Simulation summary

## Ca₂HfRuO₆ [No. 9]
DFT-HSE06 results
computed direct band gap: 1.66 eV

## Y₂TaTe₅ [No. 2]
r²SCAN+rVV10 results
density: 6.46 g/cm3
decomposition energy ΔE_d (compound minus competing phases): 64 meV atom⁻¹
cohesion energy: 4.84 eV per atom
density of states at the Fermi level: 0.28 per eV per atom

## Zr₂PON [No. 51]
r²SCAN+rVV10 results
computed direct band gap: 0.56 eV

## Y8CrCo15 [R-3m]
DFT-r2SCAN results
density: 7.27 g/cm3
decomposition energy ΔE_d (compound minus competing phases): 69 meV atom⁻¹
cohesion energy: 4.53 eV per atom
density of states at the Fermi level: 0.54 per eV per atom

## K₂SnO₃ [No. 62]
G0W0 from r²SCAN results
computed E_g,dir − E_g (G0W0, no excitonic effects): 0.00 eV

## CaMgO₂ [No. 227]
DFT-r2SCAN results
E_f: -3.00 eV per atom

## AgAt [No. 225]
the relaxation of a second structure type (r²SCAN+rVV10) results
E_g (DFT, zinc blende): 0.82 eV

## Bi₂O₂Se [No. 139]
AFQMC on cohesion (with the RPA's size correction) results
AFQMC atomization energy per atom: 3.73 eV per atom
ratio of the correlation contribution to the total cohesive energy: 71 %

## Mn(SO₄)F [No. 15]
r²SCAN+U results
maximum on-site magnetic moment: 3.37 μ_B
μ_0M_s: 0.56 T
min(E_non-FM) − E_FM: 1.9 meV per magnetic atom

## Ni₂Au₂Se₅ [No. 11]
r²SCAN+rVV10 results
E_f: -0.21 eV per atom

## Cs₄WS₅ [No. 11]
G0W0 from HSE06 results
lowest direct HSE06+G0W0 bandgap: 2.37 eV
excess of the smallest direct quasiparticle bandgap over the fundamental one in one-shot GW from HSE06: 0.06 eV

## MgInZrN₃ [No. 13]
DFT-r2SCAN results
V/N: 11.8 Å³/atom